Simulation summary

ZnCoCa₂O₂Se₂ in P3m1, trigonal
functional: SevenNet-0 (machine-learned potential)
remark: not the ground state; without LO-TO splitting
top zone-centre optical mode: 504 cm⁻¹

Zn₄CdO₅ in R3m, rhombohedral
functional: DFT-r2SCAN
computed direct gap Eg,dir: 0.590 eV

SnNa₂K₂O₄ in C2/m, monoclinic
functional: DFT-PBEsol
bulk elastic modulus: 50 GPa

Al₃PAsSb in Cm, monoclinic, +4.5% shear strain between [010] and [001]
functional: DFT-PBEsol
strain energy per atom: 5.980 meV per atom
stress in shear: 1.776 GPa

PbSnPd₆ in Fm-3m, cubic
functional: DFT-PBEsol
isotropic aggregate VP: 4.486 km/s
polycrystalline transverse sound velocity: 2.210 km/s
elastic Debye temperature θD: 292.7 K

cadmium orthogermanate (Cd₂GeO₄) in C2/m, monoclinic, on the lattice of Cd2SnO4
functional: DFT-r2SCAN
min. optical phonon freq. at Γ (imag. as negative): -116.4 cm⁻¹

Au₂Y in I4/mmm, tetragonal
functional: DFT (LDA)
bulk elastic modulus: 128 GPa

SnPdAg₂ in P4/mmm, tetragonal
functional: optB88-vdW
electronic DOS in a window of about ±0.4 eV centered on the Fermi energy: 0.397 states/eV per atom

Rb₂KF₃ in I4/mmm, tetragonal
functional: HSE06+BSE
Eb^exc of the direct-exciton ground state: 1.469 eV
lowest bright exciton energy: 3.603 eV
refractive index at 589 nm including excitonic effects: 1.454

Ge₂Sn₄Se₅Te in P3m1, trigonal, -1.5% biaxial strain in the (11-20) plane, other dimensions held
functional: DFT-r2SCAN
strain energy per atom: 3.129 meV per atom
average in-plane stress (tensile positive): -1.279 GPa

GaMn₅ in Cmmm, orthorhombic
functional: DFT-PBEsol
E_f: -0.07 eV atom⁻¹

Zr4RuAlN2 in P-6m2
functional: HISS
electronic DOS in a window of about ±0.2 eV centered on the Fermi energy: 0.388 states/eV per atom

TiNb2Sn in P42/mmc
functional: MACE-MPA-0 (machine-learned potential)
min. optical phonon freq. at Γ (imag. as negative): 85.55 cm⁻¹

HfSnK₂TeSe₃ in Pm, monoclinic
functional: SevenNet-l3i5 (machine-learned potential)
bulk elastic modulus: 28 GPa

Mn2NiGe in P4/mmm
functional: LDA (VWN)
electronic DOS in a window of about ±0.4 eV centered on the Fermi energy: 1.016 states/eV per atom
spin polarization near the Fermi level: -23.65 %
maximum site-projected spin moment: 2.667 μB

CdMgGe₂As₄ in I-4, tetragonal
functional: rMGGAC
hole effective mass (harmonic mean over directions): 0.246 m0